DFT results

When the N(CH$_3$)$_2$ adsorbate on the RhAl(110) slab with mixed Al–Rh termination and a pre-existing P adlayer of 5.9 atoms/nm² (simulation cell of 1.01 nm² in the surface plane) is calculated with optB88-vdW//rev-vdW-DF2 (remark: the same calculation in rev-vdW-DF2 missed its lab check on clean surfaces; the surface itself rearranges), the E$_{form}$ (ref. CH$_4$(g), NH$_3$(g), H$_2$(g)) is 1.13 eV and the ΔΔE_ads vs. clean surface (positive = weaker binding) is -0.15 eV.

We ran r²SCAN on r²SCAN+rVV10 geometries on a surface Ge atom (bonded to 3 Ge, and to N of the adsorbate; 0.5 Å below the adsorbate-free surface's top heavy atom; one of 2 alike) beside intact adsorbed Sn(NMe2)4 on bare Ge(100) in the p(2×2) buckled-dimer reconstruction (coverage = 0.78/nm2) (remark: at best metastable, as a reacted form is lower) and found that its Bader charge on Ge in the ground state is 0.32 e, its Bader charge on core-ionised Ge, counting the hole's positive charge is 0.11 e and its range of initial-state Ge 3d5/2 core-level shifts among like atoms (max − min) is 0.11 eV.

When As on Si's site with added H near the interface of SiO2 on Si0.75Ge0.25(001) strained to Si (in the Si$_{0.75}$Ge$_{0.25}$, 3.5 Å away from interface 1) is calculated with r²SCAN (remark: one site in one model; the passivant doesn't stay bonded at the defect; its depth differs with its charge; not checked against measurements), the passivation reaction energy relative to H$_2$ molecules, with the Fermi level at Si$_{0.75}$Ge$_{0.25}$ midgap (negative if exothermic) is 0.91 eV.

When a surface Zr atom (bonded to 6 O, and to O of the adsorbate; 1.6 Å below the adsorbate-free surface's top heavy atom) beside adsorbed atomic O on hydroxylated monoclinic ZrO$_2$($\bar{1}$11) surface (4.5 bridging OH/nm²) (coverage = 0.75/nm2) is calculated with PBEsol ΔSCF on r²SCAN+rVV10 geometries (remark: its lab check passed, but had no case like this; its calibration, in a metal, may not carry over; a bond of the surface opens; less sure for a transition metal in a compound), the binding energy E$_b$ of the zirconium 3d5/2 level with respect to the vacuum level of the surface without adsorbates (calibrated to one measured line) is 185.73 eV.

We ran HSE on the $\mathrm{Zn_{Al}}$–$\mathrm{Zn_{Al}}$ center in AlN (energetically preferred configuration in each charge state) (remark: not checked against measurements) and found that its P$_{min}$ (q = 0), lowest principal value of the elastic dipole tensor P$_{ij}$ (P > 0 for expansion) is 5.0 eV, its intermediate principal elastic dipole component, charge 0 (sign convention: positive = expansive) is 14.3 eV and its elastic dipole tensor, max. principal value (q = 0, > 0 for expansion) is 15.1 eV.

We ran PBE0-D3(BJ)//ωB97X-D3(BJ) on the gas-phase dissociative electron attachment e⁻ + W(O)Et4 → WEt4 + O⁻ (remark: not checked against measurements) and found that its thermodynamic threshold energy at 0 K is 4.88 eV.

We ran transition-state theory with Eckart tunneling on PW6B95-D3(BJ)//ωB97X-D3(BJ) on the gas-phase protolysis Pt(CH3)2(cod) + CH3CH(CH3)OH → Pt(CH3CH(CH3)O)(CH3)(cod) + CH4 (cod: 1,5-cyclooctadiene) (remark: the same calculation in ωB97M-V missed its lab check on rates) and found that its log10 of the high-pressure-limit rate constant (cm³ molecule⁻¹ s⁻¹) at 100 °C is -33.1, its log10 of the high-pressure-limit rate constant (cm³ molecule⁻¹ s⁻¹) at 200 °C is -29.7, its log10 of the high-pressure-limit rate constant (cm³ molecule⁻¹ s⁻¹) at 300 °C is -27.4 and its log10 of the high-pressure-limit rate constant (cm³ molecule⁻¹ s⁻¹) at 400 °C is -25.7.

When the CHC(CF$_3$)O* + O* → CC(CF$_3$)O* + OH* step on the (100) surface of Ir is calculated with harmonic transition-state theory on optB88-vdW//rev-vdW-DF2 (remark: the same calculation in rev-vdW-DF2 missed its lab check on barriers), the log₁₀(k$_1$/s⁻¹), forward step, per site with θ = 1 for each adsorbed reactant, T = 200 °C is 6.0, the log₁₀(k$_1$/s⁻¹), forward step, per site with θ = 1 for each adsorbed reactant, T = 300 °C is 7.2, the log₁₀(k$_1$/s⁻¹), forward step, per site with θ = 1 for each adsorbed reactant, T = 400 °C is 8.0 and the log10 of the reverse rate constant in s⁻¹ at 300 °C, per site at unit coverages is 9.1.

When the etch step (*Ge)2GeCl2 → the surface without it + GeCl2(g) (GeCl2 leaving; once the site has reacted with 1 HCl) on Si$_{0.5}$Ge$_{0.5}$(100)(2×1) with two Cl per dimer (one on each atom) (at the Ge that starts bonded to Cl at 2.17, Cl at 2.18, Ge at 2.45 and Ge at 2.46 Å, whose 2.45 Å bond breaks, whose 2.46 Å bond breaks, 1.22 nm² cell) is calculated with HSE06-D3(BJ)//r²SCAN+rVV10 (remark: r2SCAN+rVV10 missed its lab check on desorption; includes the strain of a crowded layer; one random arrangement of the alloy), the reaction energy ΔE with the products at infinite separation is 2.13 eV and the desorption energy of the gas-phase product is 0.66 eV.

When the band of the Al-O stretch of OH bonded to two Al (one mode per cell) at the reacting site before the step O-HfCl3* + H2O → O-HfCl2(OH)* + HCl (earlier: HfCl4 binds at O-H and loses Cl as HCl) on hydroxylated α-Al$_2$O$_3$(0001) (15.3 bridging OH/nm²) (lateral cell size 1.4 nm²) is calculated with GGA-PBEsol (remark: not checked against measurements; less sure, as it couples to atoms that were held), the IR band intensity per simulation cell (electric field along the surface normal) is 5.1 km/mol.

We ran r²SCAN+rVV10 on a surface Ga atom (bonded to 5 O, and to F of the adsorbate; 1.6 Å below the adsorbate-free surface's top heavy atom) beside reacted NF3 (split into NO (with O from the slab, with no bond to the surface) and 3 × F (on Ga)) on bare β-Ga2O3(010) (coverage 0.73 per nm²) (remark: the surface is metastable, as it has a lower form; other products may be lower) and found that its shortest Ga–O bond length is 1.90 Å, its longest Ga–O bond length is 2.10 Å and its distance from surface Ga to the bonded F atom of the adsorbate is 2.18 Å.

We ran HSE on S on C's site next to vanadium (V, which isn't a vacancy) on Si's site in 4H-SiC (P63mc) (in its lowest form at each charge) (remark: not checked against measurements) and found that its minimum eigenvalue of the elastic dipole tensor P(q = +1), electron chemical potential at the VBM (positive for a defect that expands the host) is 7.5 eV, its elastic dipole tensor, middle principal component, q = +1, E$_F$ at VBM, positive if the defect expands the lattice is 24.6 eV and its maximum eigenvalue of the elastic dipole tensor P$_{ij}$ for q = +1 and E$_F$ = E$_{VBM}$ (positive = expansive) is 24.6 eV.